1. Si: silicon with 2 Si removed, in charge state −1, structure 05fbbe: r2SCAN meta-GGA E − E_start -1.68 eV
2. HfO2: monoclinic HfO2 with 1 F, 1 La and 1 O added, and 1 Hf removed, in charge state −2, structure 5576ba: PBEsol E − E_start 0.40 eV